Computed values

gallium monophosphide (GaP), P on the Ga site (P(Ga)), total spin moment of 1 μB in the +1 charge state and 0 μB in the 0 charge state | DD-r2SCAN | mass-weighted lattice relaxation ΔQ between the +1 and 0 charge states 6.88 amu^½ Å | peak atomic displacement for the +1/0 charge-state pair 1.11 angstrom
beta-gallia, C-vacancy pair (C(O)–V(O)), on O bonded to 3 Ga at 1.91 Å on average and O bonded to 4 Ga at 2.01 Å on average, magnetization 1 μB per cell at charge +1 and 0 μB per cell at charge 0, not the lowest-energy form at charge 0 | HSE (remark: one charge is never the lowest (negative U)) | mass-weighted lattice relaxation ΔQ between the +1 and 0 charge states 3.79 amu^½ Å | peak atomic displacement for the +1/0 charge-state pair 0.43 angstrom
hexagonal lanthanum(III) oxide (P-3m1), C substitutional on O (C(O)), overall spin moment 1 μB when the defect charge is +5, 0 μB when it is +4, metastable arrangement when it is +4 | DD-r2SCAN (remark: one charge is never the lowest (negative U); an unsure charge correction) | mass-weighted lattice relaxation ΔQ between the +5 and +4 charge states 2.76 amu^½ Å | peak atomic displacement for the +5/+4 charge-state pair 0.24 angstrom
aluminium nitride (AlN), Si-vacancy pair (Si(Al)–V(N)), total spin moment of 0 μB in the 0 charge state and 1 μB in the -1 charge state | HISS | mass-weighted lattice relaxation ΔQ between the 0 and -1 charge states 1.64 amu^½ Å | peak atomic displacement for the 0/-1 charge-state pair 0.20 angstrom